Calculated properties

* WCoCu (space group No. 107): RPA@r2SCAN E_f 0.32 eV atom⁻¹
* Zn2HfZrN4 (space group P2/m): r²SCAN E_f -1.04 eV atom⁻¹
* Sn3Ge12Pb (space group No. 156): PET-OMat-S (machine-learned potential) E_f 0.08 eV atom⁻¹
* Cs2RbIrO6 (space group No. 225): r²SCAN E_f -1.11 eV atom⁻¹
* RbMgNaTe2 (space group No. 119): HSE E_f -1.07 eV atom⁻¹
* Ga3Al2N4Sb (space group No. 8): PET-OMat-S (machine-learned potential) E_f -0.46 eV atom⁻¹
* TaO (space group No. 119): rSCAN (remark: doubtful: it includes the strain energy of another functional's geometry) E_f -1.53 eV atom⁻¹
* BiSb7O12 (space group No. 1): rev-vdW-DF2 E_f -1.44 eV atom⁻¹